Calculated properties

crystal  case  functional  remark  result
free-standing Hf0.5Zr0.5O2 slab (parent phase: polar orthorhombic Pca21, orientation: (111), cation layers: 5)  polar axis [001], Hf planes alternating with Zr planes, NH-for-O substitution at a coverage of 4 per 45 Å² on each surface  r2SCAN+rVV10  not checked against measurements  average bond length of 3-fold coordinated O at the positive polar surface 2.15 Å; mean Bader charge of 3-coordinate oxygen at the positively polarised face -1.35 e; average bond length of 4-fold coordinated O at the positive polar surface 2.20 Å; mean Bader charge of 4-coordinate oxygen at the positively polarised face -1.36 e
vacuum-separated ZrO2 (101) slab containing 8 cation planes and constructed from the nonpolar orthorhombic structure (space group Pbcn)  reference cell for hkl: 5.0 × 5.6 × 5.2 Å, adsorbate loading per face: 2 H2O per 41 Å²  r2SCAN+rVV10  not checked against measurements; the Pbcn crystal isn't quite a minimum; it may have no barrier to the lower form; only metastable  mean surface M–(μ_3-O) bond distance 2.12 Å; average Bader charge on surface O atoms bonded to 3 cations -1.33 e; average bond length of surface OH bonded to 1 metal atom 1.99 Å; average q_Bader of surface OH bound to 1 cation -0.66 e; mean surface M–(μ_2-OH) distance 2.22 Å; average net charge from Bader analysis of surface OH attached to 2 metal centers -0.71 e